Simulation summary

amorphous Al2O3 film surface with an areal OH density of 7.2/nm², inhibitor layer of 1-octanethiol (bound by OctSH + OH* → C8H17S* + H2O), slab cell with a surface area of 1.11 nm²
functional: ωB97M-V//r²SCAN+rVV10
remark: r2SCAN+rVV10 missed its lab check on layers' densities and losses; one patch of a glass that a learned potential made; the slab has a lower form
coverage-dependent reaction energy per added molecule (0 to 0.9 molecules per nm²): -0.42 eV
coverage-dependent reaction energy per added molecule (0.9 to 1.8 molecules per nm²): -0.26 eV
coverage-dependent reaction energy per added molecule (1.8 to 2.7 molecules per nm²): -0.23 eV
coverage-dependent reaction energy per added molecule (2.7 to 3.6 molecules per nm²): -0.23 eV

clean Cu(111), inhibitor layer of pyrrole (bound by pyrrole → C4H4N* + ½ H2), slab cell with a surface area of 1.48 nm²
functional: r²SCAN+rVV10
remark: this method missed its lab check on layers' densities and losses
coverage-dependent reaction energy per added molecule (0 to 0.7 molecules per nm²): -0.52 eV
coverage-dependent reaction energy per added molecule (0.7 to 1.3 molecules per nm²): -0.48 eV
coverage-dependent reaction energy per added molecule (1.3 to 2 molecules per nm²): -0.46 eV
coverage-dependent reaction energy per added molecule (2 to 2.7 molecules per nm²): -0.35 eV
coverage-dependent reaction energy per added molecule (2.7 to 3.4 molecules per nm²): -0.24 eV

clean W(110), inhibitor layer of diethyl sulfide (bound by Et2S → C2H5S* + C2H5*), slab cell with a surface area of 1.48 nm²
functional: rev-vdW-DF2//r²SCAN+rVV10
remark: r2SCAN+rVV10 missed its lab check on layers' densities and losses
coverage-dependent reaction energy per added molecule (0 to 0.7 molecules per nm²): -3.19 eV
coverage-dependent reaction energy per added molecule (0.7 to 1.3 molecules per nm²): -3.18 eV
coverage-dependent reaction energy per added molecule (1.3 to 2 molecules per nm²): -3.01 eV
coverage-dependent reaction energy per added molecule (2 to 2.7 molecules per nm²): -2.36 eV
coverage-dependent reaction energy per added molecule (2.7 to 3.4 molecules per nm²): -0.64 eV

amorphous SiO2 with 4.1 OH per nm², inhibitor layer of 1,2-ethanedithiol (bound by ethanedithiol → C2H5S2* + H*, opening a bond of the surface), 1.45 nm² cell
functional: rev-vdW-DF2//r²SCAN+rVV10
remark: r2SCAN+rVV10 missed its lab check on layers' densities and losses; one patch of a glass that a learned potential made; sensitive to the site; the slab has a lower form; this layer may not form
coverage-dependent reaction energy per added molecule (0 to 0.7 molecules per nm²): -1.18 eV
coverage-dependent reaction energy per added molecule (0.7 to 1.4 molecules per nm²): -0.07 eV
coverage-dependent reaction energy per added molecule (1.4 to 2.1 molecules per nm²): -0.29 eV
coverage-dependent reaction energy per added molecule (2.1 to 2.8 molecules per nm²): -0.24 eV
coverage-dependent reaction energy per added molecule (2.8 to 3.4 molecules per nm²): -0.39 eV
coverage-dependent reaction energy per added molecule (3.4 to 4.1 molecules per nm²): 0.16 eV